| crystal | case | method | remark | defect level (+1/0) above EV of a-InGa₃Zn₂O₈ [eV] |
|---|---|---|---|---|
| an O vacancy near the interface of amorphous HfO2 on amorphous InGa3Zn2O8 | 2.5 Å into the amorphous InGa3Zn2O8 from interface 1 | HSE | one site in one model; a metastable level; the glass itself may hold the carrier; this method missed its lab check | 2.32 |
| V_O with 2 added H near the a-Al₂O₃/a-InGa₃Zn₂O₈ interface | 0.3 Å into the amorphous InGa3Zn2O8 from interface 1 | r²SCAN | one site in one model; a metastable level in HSE06; the glass itself may hold the carrier; the same calculation in HSE06 missed its lab check | 0.69 |